Compound, Space group, System, Functional, Ionization energy [eV]
Cl2 In1 Tl1, "P2_13, no. 198", (100) slab, r²SCAN+rVV10, 5.1
Be1 Hg4 Se5, "I-4, no. 82", (100) slab, DFT (r2SCAN), 5.5
rhodium orthovanadate (RhVO4), "I4_1md, no. 109", (100) slab, DFT (r2SCAN), 6.3
hafnium(IV) sulfide (HfS2), "P-3m1, no. 164", (0001) slab, DFT (r2SCAN), 6.7
Bi1 Cu1 O2 Pb1 Se1, "P4/nmm, no. 129", (001) slab, r²SCAN+rVV10, 2.8
Al12 Ba1 Cs1 La1 Li4 N16 Sr1, "I-4, no. 82", (210) slab, DFT (r2SCAN), 3.0
Hg1 Se3 Si1, "Pnma, no. 62", (001) slab, DFT (r2SCAN), 5.9
Bi2 S2 Te1, "R-3m, no. 166", (0001) slab, r²SCAN+rVV10, 6.4
Li3LaAs2, R-3m, (0001) surface, DFT (r2SCAN), 3.0
Ba1 Cs1 O4 Ta1, "P4/nmm, no. 129", (001) slab, r²SCAN+rVV10, 3.3
Ba2 N2 Zn1, "I4/mmm, no. 139", (110) slab, DFT (r2SCAN), 2.7
NiAs-type magnesium telluride, -, (11-24) slab, DFT (r2SCAN), 5.3